DFT (LDA) gives neutral interstitial bismuth (Bi_i) in BaMgBiH in P3m1 (supercell size: 32 atoms, reference: pure elements) (remark: doubtful: it includes the strain energy of another functional's geometry) an E_form of 2.77 eV. SevenNet-l3i5 (machine-learned potential) gives a neutral niobium vacancy defect (v_Nb) in ZrTi4NbN6 in P3m1 (supercell size: 48 atoms, reference: pure elements) an E_form of 1.13 eV. DFT (LDA) gives a neutral sulfur vacancy defect (v_S) in a sheet of AlSCl (supercell size: 36 atoms, reference: pure elements) (remark: doubtful: it includes the strain energy of another functional's geometry) an E_form of 4.34 eV. MACE-MPA-0+D3(BJ) (machine-learned potential) predicts that a neutral hafnium vacancy defect (v_Hf) (site 1 of 2) in ordered Hf0.6Ti0.4Se2 in P-3m1 (supercell size: 45 atoms, reference: pure elements) has an E_form of 7.07 eV. DFT-PBEsol predicts that a neutral nitrogen vacancy defect (v_N) (next to 1 Al, 3 In and 2 Sc) in ScInAlN3 in P2/m (supercell size: 48 atoms, reference: pure elements) has an E_form of 2.36 eV. DFT (r2SCAN) gives a neutral scandium vacancy defect (v_Sc) (next to 5 Bi and 1 Te) in Sc5Bi4Te in I4/m (supercell size: 30 atoms, reference: pure elements) an E_form of 1.96 eV. SevenNet-l3i5 (machine-learned potential) predicts that a neutral ruthenium vacancy defect (v_Ru) in RuGaF6 in R-3 (supercell size: 32 atoms, reference: pure elements) has an E_form of 2.65 eV. hybrid DFT (HSE06) gives neutral magnesium on the yttrium site (Mg_Y) in MgYSc2O in P4/mmm (supercell size: 30 atoms, reference: pure elements) (remark: doubtful: it includes the strain energy of another functional's geometry) an E_form of 0.97 eV. DFT (r2SCAN) predicts that a neutral rhodium vacancy defect (v_Rh) (6-fold site) in MnRh5Se8 in I-4m2 (supercell size: 28 atoms, reference: pure elements) (remark: doubtful: it includes the strain energy of another functional's geometry) has an E_form of 1.83 eV. BEEF-vdW gives a neutral N vacancy (site 3 of 3) in Hf5TiN5 in C2/m (33-atom cell, from the pure elements) (remark: doubtful: it includes the strain energy of another functional's geometry) an E_form of 3.45 eV. MACE-MPA-0 (machine-learned potential) predicts that a neutral Ni vacancy in Ni in Fm-3m (27-atom cell, from the pure elements) has an E_form of 1.58 eV. In the lab, Ni (Fm-3m) shows a vacancy formation energy of 160 kJ/mol (approximate, quenched resistivity). DFT-PBEsol gives a neutral Ge vacancy in CaRh2Ge2 in I4/mmm (25-atom cell, from the pure elements) an E_form of 3.21 eV.